crystal  space group  theory  result
rhombohedral Be2 Cs1 F8 Y1  R32  DFT-r2SCAN  Cs 5p electron count per atom (filled states) 5.9; band center ε_5p − E_VBM of occupied Cs states -3.70 eV; Y 4d electron count per atom (filled states) 0.9; band center ε_4d − E_VBM of occupied Y states -2.98 eV; F 2p electron count per atom (filled states) 5.6; band center ε_2p − E_VBM of occupied F states -1.90 eV
tetragonal Co1 Ge2 Mn1 Y1  I-4m2  DFT-r2SCAN  elastic modulus c11 178 GPa; elastic modulus c12 48.9 GPa; elastic modulus c13 64.8 GPa; elastic modulus c33 195 GPa; elastic modulus c44 79.2 GPa; elastic modulus c66 73.5 GPa
monoclinic Ag1 Cl5 Ga1 Na1  C2/c  DFT-HSE06  computed electronic band gap 4.60 eV
tetragonal Hg1 Na2 O2  I4/mmm  DFT-r2SCAN  m_e* 0.70 mₑ